DFT results

formula  space group  system  method  remark  result
Si nitride Si-N bond cleavage by OH⁻ (Si(NH2)2F-NHSiH3 cluster, aqueous phase)  -  extra explicit waters: 3, etchant: 1 M, mechanism: associative  r2SCAN-D4/SMD//B3LYP-D4  this method missed its lab check  relative Gibbs energy of the pre-reactive complex (25 °C, separated reactants as zero) 25.2 kJ mol⁻¹; Gibbs free energy change at 25 °C from the separated reactants to transition state 1 (Si-O bond-forming step) 47.8 kJ mol⁻¹; Gibbs free energy at 25 °C of adduct intermediate Int1 referenced to the infinitely separated reactants -9.0 kJ mol⁻¹; Gibbs free energy of the second transition state (H transfer) relative to the separated reactants at 25 °C 20.3 kJ mol⁻¹; second-intermediate free energy referenced to the free reactants (adduct, 25 °C) 19.6 kJ mol⁻¹; Gibbs energy ΔG at 25 °C of transition state 3 (silicon–nitrogen bond cleavage accompanied by hydrogen transfer) referenced to infinitely separated reactants 20.5 kJ mol⁻¹
non-crystalline In–Ga–Zn oxide with [In]:[Ga]:[Zn] = 1:1:2  -  O atom (bonded to 1 In, 2 Ga and 1 Zn at 1.86 to 2.39 Å), no defects, quench #1  r²SCAN  such values missed their lab check; a learned potential made the glass  ¹⁷O quadrupolar coupling constant C_Q -2.70 MHz; quadrupole asymmetry parameter η 0.88
the reaction HN(CH3)2* → N(CH3)2* + H* on Mo(111)  -  -  rev-vdW-DF2  not checked against measurements  reaction energy with each species adsorbed separately -0.61 eV
fluorinated monoclinic HfO2(-111), with 18.3 F per nm²  -  reaction Hf* + F* + Hdmae(g) → Hf(dmae)* + HF(g) (dmae = 2-dimethylaminoethoxide) at a top Hf atom (originally bonded to already come out onto the surface, 6.3 Å from its site, and has 6 F), in a rebuilt form of the surface, 1.31 nm² cell  r2SCAN+rVV10  not checked against measurements; the surface has many rebuilt forms, and lower ones may exist; the surface is metastable, as it has a lower form  ΔE_rxn for the ligand-uptake step -0.85 eV
two-atom system of uncharged I and Ta in free space  -  zero of energy at infinitely separated atoms, lowest electronic state obtained  scalar-relativistic r2SCAN  not checked against measurements; lacks spin-orbit coupling, which matters here  interatomic potential energy U(r) at r = 1.1 Å 198.3 eV; interatomic potential energy U(r) at r = 1.2 Å 131.6 eV; interatomic potential energy U(r) at r = 1.3 Å 88.84 eV; interatomic potential energy U(r) at r = 1.4 Å 59.86 eV; interatomic potential energy U(r) at r = 1.5 Å 39.59 eV; interatomic potential energy U(r) at r = 1.6 Å 25.49 eV
tetragonal LaI2 (lanthanum diiodide)  I4/mmm  -  r2SCAN + Boltzmann transport with electron-phonon scattering  this method missed its lab check on Hall coefficients for a constant mean free path; without dispersion, so weakly bound layers or chains may lie too far apart; so anisotropic that a polycrystal's value can lie far from the mean; numerically unsure, as it hardly conducts in one direction  295 K ordinary Hall coeff. (low field, B along a, − for electrons, + for holes) -13.8 ×10⁻¹⁰ m³/C; low-field ordinary Hall coefficient RH at 295 K for B ∥ c 2.01 ×10⁻¹⁰ m³/C; direction-averaged ordinary low-field Hall coefficient RH at 295 K (negative for electrons) -8.51 ×10⁻¹⁰ m³/C
intermediate in the aqueous cleavage of the Si-Br bond of SiH2(SiH3)-Br (a cluster model of silicon after a halogen's etch) by acid hydrolysis with H3O⁺  -  3 further explicit waters, etchant at 1 mol/L, associative path; at this point: adduct  ωB97M-V/SMD//B3LYP-D4  -  Wiberg bond index of the Si–Br bond to the leaving group 0.47; intrinsic atomic orbital partial charge on the central silicon atom 0.64 e; intrinsic atomic orbital (IAO) charge of the departing bromine -0.56 e; Wiberg bond order of the new Si–O bond 0.36
delafossite palladium cobalt oxide  R-3m  r2SCAN-relaxed structure  r2SCAN + spin-orbit coupling  -  average carrier speed at the Fermi level 6.75 ×10⁵ m/s
initially bare InP(110), after adsorbing 4.1 HBr per nm²  -  1.47 nm² cell  r2SCAN+rVV10  -  pre-modification mean Bader charge of surface In that becomes bonded to 1 added Br 0.87 e; final-state mean Bader charge of surface indium bonded to 1 added Br 1.12 e; average backbond length to P before the modification for surface In bound to 1 of the added Br (intact backbonds only) 2.512 Å; mean In–P back-bond length after modification, intact back bonds of surface In bonded to 1 added Br 2.542 Å
cyclo[CCCHCHCH] adsorbed on Al-terminated θ-CuAl2(001)  -  -  optB88-vdW//rev-vdW-DF2  the same calculation in rev-vdW-DF2 missed its lab check; the surface itself rearranges  E_f (vs. CH4(g), H2(g)) 5.34 eV
[Al(C6H16NO3)(OH)(H2O)4]³⁺(aq)  -  octahedral, singlet, ligand bound by 1 alcohol OH, protonated at alcohol O ×2, amine N and coordinated alcohol O; ligand, in any protonation state: triethanolamine  B3LYP-D4/C-PCM with no outer waters  -  highest harmonic frequency 3847 cm-1
non-crystalline In–Ga–Zn oxide with [In]:[Ga]:[Zn] = 4:1:1  -  In atom (bonded to 5 O; 3.24 Å from the defect) at an O vacancy holding two H (charge 0; as two H on metals; the missing O was bonded to 2 In, 1 Ga and 1 Zn; nearest metals Ga at 2.0 Å, In at 2.4 Å, Zn at 2.4 Å, In at 2.5 Å and In at 3.2 Å)  LAK on r2SCAN geometries  such values missed their lab check, which had only other elements; a learned potential made the glass  ¹¹⁵In NMR quadrupolar coupling parameter C_Q 300 MHz
gaseous TiF2Cl⁻  -  triplet, anion of: chlorodifluorotitanium  B2GP-PLYP-D3(BJ)//ωB97X-D3(BJ)  the singlet is spin-contaminated, so the true gap may differ much; a ground state's spin is unsure  singlet–triplet splitting ΔEST (singlet minus triplet, no ZPE) 0.21 eV
NiSi  Pnma  free-standing 0.6 nm diameter [010] nanowire, 8 atoms per repeat, as Ni4Si4  PBEsol on rescaled r2SCAN geometries  not checked against measurements  energy per atom relative to the bulk crystal at 0 K 1.123 eV per atom; effective surface energy γ_eff at 0 K (excess energy per nominal area) 2.29 J m-2
w-Al0.67Sc0.33N:(Ti,C) with Ti substituting 2.08% of cations and C substituting 2.08% of anions  -  no applied stress, one SQS realization with cell contents Al31Sc16TiCN47  HSE  not checked against measurements  cell parameter a 3.274 Å; c-axis lattice parameter 4.982 Å
polar α-In2Se3-type monolayer Ga2Se3 covered with a monolayer of SnSe2  -  SnSe2 (1×1) on the four-coordinate face of the polar monolayer (1×1), the latter strained to match and polarized toward the interface  HSE06 on r2SCAN+rVV10 geometries  not checked against measurements  valence band offset (VBO) of SnSe2 measured upward from the polar layer's valence band edge -1.089 eV; top of the SnSe2 valence band referred to the vacuum level under the polar layer -7.796 eV; CBM offset ΔE_CBM of SnSe2 referenced to the polar layer -1.596 eV; SnSe2 CBM referenced to the vacuum level on the polar-layer side -6.303 eV